Simulation summary

With HSE06+BSE, we obtain for scheelite-type SrMoO4 [I41/a] (-0.75% biaxial strain in the (001) plane) a lowest direct exciton binding energy of 1.736 eV, an excitation energy of the lowest-lying bright excitonic state of 3.873 eV and an index of refraction n at a wavelength of 589 nm accounting for electron-hole attraction of 2.025. When unstrained SrMoO4 (I41/a) is measured, the refractive index is 1.91 (at 589 nm).
Calculations on Ba2O8SrV2 [R-3m] with HSE06+BSE yield a lowest direct exciton binding energy of 1.980 eV, an excitation energy of the lowest-lying bright excitonic state of 4.048 eV and an index of refraction n at a wavelength of 589 nm accounting for electron-hole attraction of 1.992.